Calculated properties

According to DFT-r2SCAN, the (1 0 0) VRu₄Ge₃ surface in I4/mmm, no. 139 (film thickness 4.2 Å) has a ⟨dNN⟩ of 2.461 angstrom, a z_max − z_min of the slab's atomic positions of 2.749 angstrom and a shortest interatomic distance of 2.371 angstrom.
According to DFT-PBEsol, Sn substituting for Zn in CaZnIn5 in P4/mmm (1 in 4) has a D(E) averaged from about 0.4 eV below to about 0.4 eV above EF of 0.377 states/eV per atom.